Computed values

Task: estimate the DFT (r2SCAN) result for hexagonal tungsten disilicide (P6₂22) (+1% (112̄0) biaxial strain).
Answer: lowest optical phonon at the zone centre (negative if imaginary) 154.7 cm⁻¹

Q: What does MACE-MPA-0 (machine-learned potential) give for zincblende aluminum arsenide (uniaxial strain ∥ [111]: +1.5%, transverse dimensions constant)?
A: The lowest optical phonon at the zone centre (negative if imaginary) is 321.4 cm⁻¹.